Computed values

We ran HSE06 on r²SCAN+rVV10 geometries on oxygen-deficient antipolar Pbca Hf0.5Zr0.5O2 with cation fractions of 12.5% La and 6.25% Ge compensated by vacancies at 3.12% of the oxygen positions (no applied stress, one SQS realization with cell contents Hf13Zr13La4Ge2O62) (remark: not checked against measurements) and found that its energy relative to the polar orthorhombic Pca2_1 phase is 12.3 meV per formula unit.
When V-doped antipolar o-HfO2 (Pbca) with 12.5% V and 3.12% compensating vacancies, both as fractions of the cation sites (no applied stress, one SQS realization with cell contents Hf27V4O64) is calculated with LDA (remark: not checked against measurements), the energy relative to the polar orthorhombic Pca2_1 phase is 18.5 meV per formula unit.
We ran r²SCAN on monoclinic Hf0.5Zr0.5O2 (P21/c) alloyed with Sc and Ta at 3.12% and 3.12% of the metal sites, respectively (no applied stress, one SQS realization with cell contents Hf15Zr15ScTaO64) (remark: not checked against measurements) and found that its energy relative to the polar orthorhombic Pca2_1 phase is -56.1 meV per formula unit.
When antipolar orthorhombic (Pbca) Hf0.5Zr0.5O2 where Si occupies 3.12% of the cation sites and uncompensated vacancies occupy 1.56% of the O sites (no applied stress, one SQS realization with cell contents Zr16Hf15SiO63) is calculated with PBEsol (remark: not checked against measurements), the energy relative to the polar orthorhombic Pca2_1 phase is 8.0 meV per formula unit.
When Fe:HfO2 in the antipolar Pbca phase, 12.5 cation% Fe, with compensating V_O on 3.12% of O sites (no applied stress, one SQS realization with cell contents Hf28Fe4O62) is calculated with r²SCAN+rVV10 (remark: not checked against measurements; an electronic state is unsure), the energy relative to the polar orthorhombic Pca2_1 phase is -8.4 meV per formula unit.
When monoclinic (P21/c) ZrO2 with Ti on 18.8% of the cation sites (stress-free, one quasi-random Zr26Ti6O64 cell) is calculated with r²SCAN (remark: not checked against measurements), the energy relative to the polar orthorhombic Pca2_1 phase is -57.5 meV per formula unit.
When antipolar orthorhombic (Pbca) HfO2 with Gd on 6.25% of the cation sites, Si on 3.12% of the cation sites and compensating vacancies on 1.56% of the O sites (stress-free, one quasi-random Hf29Gd2SiO63 cell) is calculated with HSE06 on r²SCAN+rVV10 geometries (remark: not checked against measurements), the energy relative to the polar orthorhombic Pca2_1 phase is -4.1 meV per formula unit.
We ran PBEsol on Hf0.5Zr0.5O2:Ti (9.38 cat%) in the monoclinic P21/c phase (no applied stress, one SQS realization with cell contents Zr15Hf14Ti3O64) (remark: not checked against measurements) and found that its energy relative to the polar orthorhombic Pca2_1 phase is -60.1 meV per formula unit.
We ran PBEsol on Hf0.5Zr0.5O2 in the tetragonal P42/nmc phase with 12.5% indium and 12.5% tantalum substitution on the cation sublattice (no applied stress, one SQS realization with cell contents Hf12Zr12In4Ta4O64) (remark: the same calculation in r2SCAN+rVV10 missed its lab check) and found that its energy relative to the polar orthorhombic Pca2_1 phase is 38.9 meV per formula unit.
We ran HSE06 on r²SCAN+rVV10 geometries on vacancy-compensated Yb-doped ZrO2 (monoclinic, P21/c) with 6.25% Yb on cation sites and 1.56% vacancies on O sites (no applied stress, one SQS realization with cell contents Zr30Yb2O63) (remark: not checked against measurements) and found that its energy relative to the polar orthorhombic Pca2_1 phase is -55.5 meV per formula unit.
We ran r²SCAN on vacancy-compensated Al-doped HfO2 (monoclinic, P21/c) with 12.5% Al on cation sites and 3.12% vacancies on O sites (no applied stress, one SQS realization with cell contents Hf28Al4O62) (remark: not checked against measurements; a more distorted form of the stress-free polar phase is lower) and found that its energy relative to the polar orthorhombic Pca2_1 phase is -59.0 meV per formula unit.
When antipolar orthorhombic (Pbca) ZrO2 with Y on 6.25% of the cation sites, Sc on 6.25% of the cation sites and compensating vacancies on 3.12% of the O sites (stress-free, one quasi-random Zr28Y2Sc2O62 cell) is calculated with PBEsol (remark: not checked against measurements; a more distorted form of the stress-free polar phase is lower), the energy relative to the polar orthorhombic Pca2_1 phase is -4.2 meV per formula unit.